First-principles data

- Nb3Si2 (#127), Ga incorporated on the Nb sublattice (4-fold site), 1 in 18: AM05 density of states within about 0.4 eV of the Fermi level 0.521 states/eV per atom
- C15 TiCo2 (#227), Hf incorporated on the Co sublattice, 1 in 16: N12 density of states within about 0.4 eV of the Fermi level 1.454 states/eV per atom
- Mg4La2PdAu (Amm2), neutral La-on-Mg antisite (next to 1 Au, 5 La, 4 Mg and 2 Pd), 32-atom cell: DFT (r2SCAN) density of states within about 0.4 eV of the Fermi level 0.623 states/eV per atom
- Ti5Si4 (P41212): hybrid DFT (HSE06) density of states within about 0.4 eV of the Fermi level 0.452 states/eV per atom